Simulation summary

With PET-OMat-S (machine-learned potential), we obtain for Y₃Mn₃Zn₂N₂ (R-3m, rhombohedral) (remark: without LO-TO splitting) an ω_max(Γ) of 483 1/cm. Calculations on Co₂Fe₂Ni₃ (Cm, monoclinic) with EAM (force field) (remark: without LO-TO splitting) yield an ω_max(Γ) of 292 1/cm. Calculations on AuNiP (P4/nmm, tetragonal) with DFT-r2SCAN (remark: without LO-TO splitting) yield an ω_max(Γ) of 342 1/cm. With SevenNet-l3i5 (machine-learned potential), we obtain for SrPd₂SnP (I4mm, tetragonal) (remark: without LO-TO splitting) an ω_max(Γ) of 251 1/cm. Calculations on CoPt₂Cu (P4/mmm, tetragonal) with DFT-PBEsol (remark: without LO-TO splitting) yield an ω_max(Γ) of 258 1/cm. With rev-vdW-DF2, we obtain for HfPo (P6₃/mmc, hexagonal) (remark: without LO-TO splitting) an ω_max(Γ) of 135 1/cm. With PET-OMat-S (machine-learned potential), we obtain for Ti6RuTeSe (P-6) (remark: without LO-TO splitting) an ω_max(Γ) of 298 1/cm. Calculations on C₆Al₂Cl₁₀N₂Se₄ (P-1, triclinic) with PET-MAD-S 1.6+D3(BJ) (machine-learned potential) (remark: without LO-TO splitting) yield an ω_max(Γ) of 1386 1/cm. Calculations on C₁₀H₂CuF₁₂O₄ (P-1, triclinic) (at 4 GPa) with MACE-MPA-0+D3(BJ) (machine-learned potential) (remark: without LO-TO splitting) yield an ω_max(Γ) of 3299 1/cm. Calculations on CH₃Cl (P2₁/c, monoclinic) (at 2 GPa) with r²SCAN+D3(BJ) (remark: without LO-TO splitting) yield an ω_max(Γ) of 3209 1/cm. Calculations on Sr₂LiAuO₄ (P4/mmm, tetragonal) with DFT-PBEsol (remark: without LO-TO splitting) yield an ω_max(Γ) of 626 1/cm. Calculations on Hg3SeTe2 (I-4m2) (at 2 GPa) with DFT-PBEsol (remark: without LO-TO splitting) yield an ω_max(Γ) of 159 1/cm. Calculations on Li2MgSiS2Te2 (C2) with DFT-PBEsol (remark: without LO-TO splitting) yield an ω_max(Γ) of 502 1/cm. With DFT-PBEsol, we obtain for V3Cr2Al (P4/mmm) (remark: without LO-TO splitting) an ω_max(Γ) of 367 1/cm. With rigid-ion Morse (force field), we obtain for SrZrTi₂O₇ (C2, monoclinic) (remark: without LO-TO splitting) an ω_max(Γ) of 882 1/cm. Calculations on ordered Ta₁.₅Nb₀.₅WRu (Pmm2, orthorhombic) with MACE-MPA-0 (machine-learned potential) (remark: without LO-TO splitting) yield an ω_max(Γ) of 224 1/cm. Calculations on Zn₃Hg₃S₄Te₂ (P3m1, trigonal) with Stillinger-Weber (force field) (remark: without LO-TO splitting) yield an ω_max(Γ) of 442 1/cm. Calculations on Nb₄ZrC₄ (I4/m, tetragonal) with PET-MAD-S 1.6 (machine-learned potential) (remark: without LO-TO splitting) yield an ω_max(Γ) of 620 1/cm. With DFT-PBEsol, we obtain for Ga₃AlBP₅ (R3m, rhombohedral) (remark: without LO-TO splitting) an ω_max(Γ) of 703 1/cm. Calculations on Nb5Mo (P-3m1) with DFT-HSE06 (remark: without LO-TO splitting) yield an ω_max(Γ) of 237 1/cm. With DFT-r2SCAN, we obtain for ordered Mg₀.₂₅Hg₀.₇₅Se₀.₂₅Te₀.₇₅ (P3m1, trigonal) (remark: without LO-TO splitting) an ω_max(Γ) of 254 1/cm. Calculations on CdZnSe2 (P3m1) (-3.6% biaxial strain in the (0001) plane, other dimensions held) with DFT-PBEsol (remark: without LO-TO splitting) yield an ω_max(Γ) of 234 1/cm. Calculations on ordered Hf₀.₈Zr₀.₂Co (P4/mmm, tetragonal) with PET-OMat-S (machine-learned potential) (remark: without LO-TO splitting) yield an ω_max(Γ) of 197 1/cm. With EAM (force field), we obtain for TiCo2CuAl2 (Amm2) (remark: doubtful: it relaxed to a cell whose proportions differ from the given one's by over 8%; without LO-TO splitting) an ω_max(Γ) of 303 1/cm. Calculations on Li4Zn3 (I4/mmm) with DFT-PBEsol (remark: without LO-TO splitting) yield an ω_max(Γ) of 375 1/cm. Calculations on Pt2NiAg3 (C2/m) with EAM (force field) (remark: without LO-TO splitting) yield an ω_max(Γ) of 209 1/cm. With MACE-MPA-0 (machine-learned potential), we obtain for HgGaF₅ (Immm, orthorhombic) (remark: without LO-TO splitting) an ω_max(Γ) of 519 1/cm. With CHGNet 0.3.0 (machine-learned potential), we obtain for a sheet of SnS2 (remark: without LO-TO splitting) an ω_max(Γ) of 256 1/cm. Calculations on FeCo₄Zn (C2/m, monoclinic) with MACE-MPA-0 (machine-learned potential) (remark: without LO-TO splitting) yield an ω_max(Γ) of 249 1/cm. Calculations on Ti₅Al₃ (Cmmm, orthorhombic) with EAM (force field) (remark: without LO-TO splitting) yield an ω_max(Γ) of 285 1/cm. With SevenNet-0 (machine-learned potential), we obtain for ordered Zn₀.₄Mg₀.₆S₀.₈Se₀.₂ (R3m, rhombohedral) (remark: without LO-TO splitting) an ω_max(Γ) of 349 1/cm. With r²SCAN+D3(BJ), we obtain for C₈H₆N₂S₆ (P2₁/c, monoclinic) (at 1 GPa) (remark: without LO-TO splitting) an ω_max(Γ) of 3174 1/cm.